DFT results

RPBE//r2SCAN+rVV10 gives the ligand transfer O* + COF2 → O-COF* + F*, which hands F to a top Zr atom (originally bonded to 6 O) on m-ZrO₂(1̄11), clean surface (lateral cell area of 1.33 nm²) (remark: not checked against measurements; a higher saddle may lie on the way; a lower path may exist; the ligand ends on another atom; the saddle covers only a later part of the step) an activation barrier (from the adsorbed state) of 0.31 eV and a transition-state energy (relative to the separated reactants) of -0.42 eV.